Computed values

Formula & System & Functional & Remark & Result \\
\hline
complexation equilibrium [Ni(H$_2$O)$_6$]²⁺ + C$_6$H$_4$N$_3$⁻ ⇌ [Ni(C$_6$H$_4$N$_3$)(H$_2$O)$_5$]⁺ + H$_2$O in water & ligand, in any protonation state: benzotriazole & ωB97M-V/C-PCM//B3LYP-D4 with no outer waters & the same calculation in ωB97M-V/SMD missed its lab check & log K for binding at 25 °C 10.0 \\
COS on clean anatase TiO$_2$(101) & not dissociated, surface concentration 0.86E14 cm-2 & rev-vdW-DF2//r²SCAN+rVV10 & not checked against measurements & adsorption energy, negative when adsorption is favourable -0.38 eV \\
gaseous SnBr2 & name: tin dibromide & PBE0-D3(BJ)//ωB97X-D3(BJ) & not checked against measurements & ionization energy without geometry relaxation 9.54 eV; adiabatic IP 9.38 eV; vertical electron affinity EA_v 1.49 eV; adiabatic EA 1.73 eV; vertical photodetachment energy of the anion 1.83 eV \\
Ge–Pb pair (neutral atoms, isolated) & lowest electronic state found, relative to the separated-atom limit & scalar-relativistic LDA & not checked against measurements; lacks spin-orbit coupling, which matters here & E$_{int}$ at R = 1.8 Å 2.733 eV; E$_{int}$ at R = 2 Å -0.902 eV; E$_{int}$ at R = 2.2 Å -2.546 eV; E$_{int}$ at R = 2.4 Å -3.133 eV \\